orthorhombic Ca4CuGa3 [Pmm2, no. 25] by r2SCAN → volume-normalised absorption cross-section of a small spherical particle in water over 400–700 nm 32 μm²/μm³, volume-normalised absorption cross-section of a small spherical particle in water over 700–1350 nm 6.3 μm²/μm³